Calculated properties

Al0.75Sc0.25N:La (16.7 cat%), layered hexagonal structure with the layers fixed flat, on a wurtzite-phase (0001) template at +1% epitaxial strain, single quasirandom Al28Sc12La8N48 supercell by GGA-PBEsol (remark: not checked against measurements) -> relative energy with respect to the wurtzite film 226.5 meV per formula unit